Simulation summary

Calculations on Sc9Mg3O2 in P-3m1 with r2SCAN yield a worst-axis ρ0λ of 33.0 ×10⁻¹⁶ Ω m² and a transport spin polarisation of 7 %.
With r2SCAN+rVV10, we obtain for RbGdCuTe3 in Cmcm a minimum Cu–Te interatomic distance of 2.60 Å, a minimum Gd–Te interatomic distance of 3.03 Å and a minimum Rb–Te interatomic distance of 3.61 Å.
Calculations on TlFe2AuBr8 in P-1 with r2SCAN+U+rVV10 yield a ΔE to next VB (same spin) of 0.07 eV.
Calculations on VRh6Pd in P4/mmm with r2SCAN yield an electron occupation of the 3d subshell per vanadium atom of 3.7, a V 3d-band center vs. EF (occupied states) of -2.41 eV, an electron occupation of the 4d subshell per rhodium atom of 8.2, a Rh 4d-band center vs. EF (occupied states) of -2.97 eV, an electron occupation of the 4d subshell per palladium atom of 9.2 and a Pd 4d-band center vs. EF (occupied states) of -3.30 eV.
With r2SCAN+rVV10, we obtain for Tl3SeI in P63/mmc an electron occupation of the 6s subshell per thallium atom of 1.8, a barycentre of the filled part of the Tl 6s band referenced to the valence band edge Ev of -4.65 eV, an electron occupation of the 6p subshell per thallium atom of 1.1, an electron occupation of the 4p subshell per selenium atom of 4.5, a barycentre of the filled part of the Se 4p band referenced to the valence band edge Ev of -1.99 eV and an electron occupation of the 5p subshell per iodine atom of 5.3.
With HSE06, we obtain for ScTi2O5 in Cc a max abs(m) in Ti atomic spheres of 0.64 μB.
Calculations on Zn5TeSe4 in I-4m2 with r2SCAN shifted to the HSE06 gap yield a refractive index n (λ → ∞) of 2.53, a high-frequency dielectric constant of 6.41, a 589 nm refractive index of 2.79, an optical birefringence (λ → ∞) of 0.004, a birefringence Δn at 589 nm of 0.042 and a direct absorption onset at α = 1 μm⁻¹ of 2.15 eV.
Calculations on Rb4RuO4 in C2/m with r2SCAN yield an electron DOS mass mde of 12 mₑ, a conduction band effective density of states Nc at 300 K of 1.1e+21 cm⁻³, an energy distance to the next-lowest conduction band with the same spin orientation of 0.67 eV, an effective mass (holes) of 42 mₑ, a valence-band density-of-states effective mass of 16 mₑ and a hole effective density of states (Nv) at 300 K of 1.7e+21 cm⁻³.
With r2SCAN, we obtain for Hf2ZrNbN in P4/mmm an electron occupation of the 2p subshell per nitrogen atom of 4.1 and a N 2p-band center vs. EF (occupied states) of -4.97 eV.
With r2SCAN, we obtain for Pt6CuZn5 in Immm a real dielectric function ε1(633 nm) of -5.3 and an ε2 at 633 nm of 16.
With r2SCAN, we obtain for LaZn2Al3 in P6/mmm a La 5d partial density of states at the Fermi level per eV per La atom of 0.80, a La 4f partial density of states at the Fermi level per eV per La atom of 0.17, a Zn 3d partial density of states at the Fermi level per eV per Zn atom of 0.017 and an Al 3p partial density of states at the Fermi level per eV per Al atom of 0.32.
With r2SCAN, we obtain for LaPtGa2 in Cmcm a formation enthalpy of -1.0 eV/atom.